First-principles data

At the HSE06 on r2SCAN geometries level, an H atom (neighbours Ga at 1.57 Å (which has 3 O); nearest O at 2.72 and 2.80 Å) at an O vacancy holding one H (charge -1; as H on metal; the missing O was bonded to 2 Ga and 2 Zn; nearest metals Ga at 1.8 Å, Zn at 2.5 Å, Ga at 2.9 Å, In at 3.3 Å and Zn at 3.5 Å) in low-density amorphous structure of InGaZnO4 at 5.24 grams per cubic centimetre (remark: such values missed their lab check, which had only other elements; a learned potential made the glass; it may ionize in a larger cell; metals trap two of the electrons, and in HSE06 such forms are almost never as stable as charge +1; includes a lasting rearrangement of the glass) shows a quadrupolar coupling C_Q(²H) of 0.074 MHz and an asymmetry parameter of the nuclear quadrupole interaction of 0.02.